First-principles data

Calculations on AgIn2SbTe2 (Cm) with HSE06 yield a calculated bandgap energy of 0.65 eV.
With r2SCAN, we obtain for a (321) slab of Ta3Co (#223) a specific surface energy of 2.86 J m-2.
With band alignment (HSE06, as a correction to r2SCAN), we obtain for a (011) slab of gamma-tellurium dioxide (#19) (remark: about 0.6 eV less on a face of like energy) a hole barrier height Φ_h from cubic-phase SiC (HSE06) of 0.32 eV and a HSE06 limiting barrier height for carriers from cubic SiC at the most stable facet of 0.32 eV.
Calculations on vanadium(V) oxide (#63) with r2SCAN+U yield a net spin moment of 0.00 μ_B/atom.
Calculations on Cs5Hg19 (I4/m) with r2SCAN+rVV10 yield a modulus of rigidity of 7 GPa and an E of 18 GPa.
Calculations on chalcopyrite magnesium germanium arsenide with HSE06+D3 yield a volume of 23.7 Å³ per atom.
With DD-r2SCANH with spin-orbit coupling, we obtain for AgAlSnS4 (I-4) a difference between the lowest direct and fundamental band gaps (E_dir − E_g) in DD-r2SCANH of 0.12 eV.
With r2SCAN, we obtain for the (20-1) surface of Pd7Au5 (C2/m) a specific surface energy of 1.37 J m-2.
Calculations on MgCd3S4 (#215) with HSE06+D3 yield a formation energy from the elements of -0.95 eV/atom.
Calculations on MgZn3O4 (#8) with r2SCANh yield a formation energy from the elements of -1.97 eV/atom.
Calculations on a (111) slab of HfRh3B (#221) with PBEsol yield an E_vac − E_F of 5.07 eV.
Calculations on a Ge-on-P substitution (Ge_P) in InAlP2 (#115) with r2SCAN, against HSE06's band edges yield a donor level below the CBM of 2.00 eV, an acceptor ionization energy of 0.73 eV, a depth of the defect's deepest level from the nearer band edge of 0.73 eV, a defect emission peak energy of 1.29 eV and a classical capture barrier of 1.65 eV.